crystal; symmetry; case; theory; result; lab value
IrCuAl₂; P4/mmm, No. 123; -; DFT-PBE; "electronic DOS in a window of about ±0.2 eV centered on the Fermi energy 0.283 states/eV per atom; avg. Fermi velocity vF 6.654 10⁵ m/s"; -
AuAg₂In₂; Aea2, No. 41; under 2 GPa pressure; PET-OMAD-S (machine-learned potential); mean atomic volume 20 A^3/atom; -
Sr₂MgOsO₆; Fm3̄m, No. 225; -; DFT-PBE; "electronic DOS in a window of about ±0.2 eV centered on the Fermi energy 0.356 states/eV per atom; near-EF spin polarization 74.13 %; maximum local spin moment 0.831 μB"; -
InGaSe₃; R32, No. 155; -; DFT-PBE; "mass density 5.730 g/cc; mean NN distance 2.652 angstrom; unit-cell edge length a 6.806 angstrom; c lattice constant 18.27 angstrom; average Se-site bond length (4 nearest neighbors) 2.721 angstrom"; -
tungsten mononitride (WN); F4̄3m, No. 216; -; DFT-PBEsol; "mass density 13.33 g/cc; mean NN distance 2.000 angstrom; unit-cell edge length a 4.620 angstrom; smallest separation between any tungsten atom and another atom 2.000 angstrom"; WN (hexagonal, P-6m2): density = 15940 kg/m³
ordered Sn₀.₂₅Ge₀.₂₅Si₀.₅O₂; C2, No. 5; -1% biaxial strain parallel to (010); DFT-PBE; mean atomic volume 16 A^3/atom; -
B2NAs; R3m; on the lattice of B2NP; DFT-PBEsol; min. optical phonon freq. at Γ (imag. as negative) 203.6 cm-1; -
ordered WS₀.₅Se₁.₅; P3m1, No. 156; -3.6% (0001) biaxial strain, out-of-plane dimension fixed; rev-vdW-DF2; calculated band gap 0.9 eV; -